Computed values

ScAl (Pm-3m), Bi on Sc's site; optB86b-vdW on r²SCAN geometries (remark: not checked against measurements; may not be converged with the cell's size); dissolution energy of Bi with elemental bulk Bi and Sc as reference states: 2.23 eV
V (Im-3m, No. 229), B at a vacancy trap site, 14 vanadium atoms adjacent to B, counting the energy to form the vacancy, referenced to rhombohedral α-boron; r²SCAN+rVV10 on rescaled r²SCAN geometries (remark: not checked against measurements; run without spin, though r2SCAN would give the crystal moments); heat of solution without zero-point correction: 0.30 eV
MoC (P-6m2, No. 187), silicon atom occupying a molybdenum lattice site; PBEsol on r²SCAN geometries (remark: not checked against measurements); dissolution energy of Si with elemental bulk Si and Mo as reference states: 3.85 eV
Ni3Si (Pm-3m, No. 221), aluminum atom occupying a silicon lattice site, Δμ_i ≤ 0 and vacancy E_f ≥ 0 as the only bounds on the rich limits, no limits from other compounds; optB86b-vdW on r²SCAN geometries (remark: not checked against measurements); dissolution energy of Al from bulk Al (Ni-rich): -1.78 eV; dissolution energy of Al from bulk Al (Si-rich): 0.02 eV
Ni atom dissolved interstitially in amorphous HfAl2O5, +1 charge state, Fermi level at the middle of the gap, averaged over supercells using the most stable site in each; HSE06 on r²SCAN geometries (remark: not checked against measurements; a learned potential made the glass; the glass settled further in some cells); solution energy referenced to the isolated Ni atom: -3.11 eV
Y2Si2O7 with an amorphous structure, one Ar atom, lowest-energy site in one cell, centered 2.56 Å from the nearest atom of the pristine glass, shortest contact Ar–O 2.74 Å; r²SCAN+rVV10 (remark: not checked against measurements; a learned potential made the glass); ΔE_sol (free gas → dissolved state, negative if exothermic): 0.28 eV; zero-point correction to the dissolution energy: 0.03 eV
MoP (P-6m2), Pd on Mo's site; optB86b-vdW on r²SCAN geometries (remark: not checked against measurements); dissolution energy of Pd with elemental bulk Pd and Mo as reference states: 1.69 eV
interstitial Mg in a-C:H (36 at.% H), total cell charge 0, mean over cells of the lowest-energy site; HSE06 on r²SCAN geometries (remark: not checked against measurements; the glass is a bond-switching model; the glass settled further in some cells); solution energy referenced to the isolated Mg atom: -0.15 eV
RuSi (Pm-3m, No. 221), lithium atom occupying a ruthenium lattice site; optB86b-vdW on r²SCAN geometries (remark: not checked against measurements); dissolution energy of Li with elemental bulk Li and Ru as reference states: 1.59 eV
VSi2 (P6_222, No. 180), one B atom captured by the V monovacancy, B coordinated by 4 Si and 3 V, vacancy formation energy included, B referenced to α-rhombohedral boron and removed V to elemental V; r²SCAN+rVV10 on rescaled r²SCAN geometries (remark: not checked against measurements); heat of solution without zero-point correction: 4.25 eV
Cr dissolved interstitially in a-SiCN:H with 39% H, total cell charge 0, mean over cells of the lowest-energy site; r²SCAN+rVV10 on r²SCAN geometries (remark: not checked against measurements; the glass is a bond-switching model); solution energy referenced to bulk Cr: 1.61 eV; solution energy referenced to the isolated Cr atom: -2.14 eV
Al2Au (Fm-3m, No. 225), zirconium atom occupying a gold lattice site; PBEsol on r²SCAN geometries (remark: not checked against measurements); dissolution energy of Zr with elemental bulk Zr and Au as reference states: 3.48 eV
AlIr (Pm-3m, No. 221), cadmium atom occupying an iridium lattice site; PBEsol on r²SCAN geometries (remark: not checked against measurements); dissolution energy of Cd with elemental bulk Cd and Ir as reference states: 3.02 eV
Ni atom dissolved interstitially in amorphous In2O3, -1 charge state, Fermi level at the middle of the gap, averaged over supercells using the most stable site in each; r2SCAN (remark: not checked against measurements; a learned potential made the glass; charge or spin leaves the guest in some cells); solution energy referenced to bulk Ni: 0.94 eV; solution energy referenced to the isolated Ni atom: -3.65 eV
W2C (P-31m), Ca on W's site, rich limits set by the pure elements or spontaneous vacancies, ignoring other compounds; PBEsol on r²SCAN geometries (remark: not checked against measurements); dissolution energy of Ca from bulk Ca (W-rich): 1.18 eV; dissolution energy of Ca from bulk Ca (C-rich): 1.07 eV
Al atom dissolved interstitially in amorphous Ge2As3Se5, +1 charge state, Fermi level at the middle of the gap, averaged over supercells using the most stable site in each; r²SCAN+rVV10 on r²SCAN geometries (remark: not checked against measurements; a learned potential made the glass; the guest binds to a flaw of the glass in some cells); solution energy referenced to bulk Al: -1.10 eV; solution energy referenced to the isolated Al atom: -4.83 eV
As2Se3 with an amorphous structure, one triplet O2 molecule, lowest-energy site in one cell, centered 3.28 Å from the nearest atom of the pristine glass, shortest contact O–Se 3.31 Å; r²SCAN on r²SCAN+rVV10 geometries (remark: not checked against measurements; a learned potential made the glass; the search can miss sites where the gas takes an electron or reacts); ΔE_sol (free gas → dissolved state, negative if exothermic): -0.02 eV
Ga atom dissolved interstitially in amorphous HfO2, +3 charge state, Fermi level at the middle of the gap, averaged over supercells using the most stable site in each; DD-PBE0 on r²SCAN geometries (remark: not checked against measurements; a learned potential made the glass); solution energy referenced to the isolated Ga atom: -3.45 eV
Co dissolved interstitially in a-SiCN:H with 21% H, total cell charge 0, mean over cells of the lowest-energy site; HSE06 on r²SCAN geometries (remark: not checked against measurements; the glass is a bond-switching model; the guest binds to a flaw of the glass in some cells; the glass settled further in some cells); solution energy referenced to the isolated Co atom: -2.65 eV
Ta5N6 (P6_3/mcm, No. 193), silver atom occupying a nitrogen lattice site; PBEsol on r²SCAN geometries (remark: not checked against measurements); solution energy of Ag relative to bulk Ag and N2: 5.08 eV
ZrN (Fm-3m, No. 225), germanium atom occupying a zirconium lattice site; optB86b-vdW on r²SCAN geometries (remark: not checked against measurements); dissolution energy of Ge with elemental bulk Ge and Zr as reference states: 5.28 eV
RhSi (Pnma, No. 62), one Cl atom captured by the Si monovacancy, Cl neighboring 6 Rh and 2 Si, vacancy creation included, reference states: Cl2(g) for added Cl, elemental silicon for removed Si; r²SCAN+rVV10 on rescaled r²SCAN geometries (remark: not checked against measurements); heat of solution without zero-point correction: 2.83 eV; E_sol incl. r2SCAN ZPE: 2.86 eV
CoSi (P2_13, No. 198), one S atom captured by the Co monovacancy, S adjacent to 3 Co and 5 Si, including the cost of creating the Co vacancy, relative to gas-phase S2 and pure cobalt; RPBE on rescaled r²SCAN geometries (remark: not checked against measurements); heat of solution without zero-point correction: 4.29 eV; E_sol incl. r2SCAN ZPE: 4.32 eV
NbSi2 (P6_222, No. 180), platinum at an interstitial site; r2SCAN (remark: not checked against measurements); solution energy of Pt relative to bulk Pt: 2.15 eV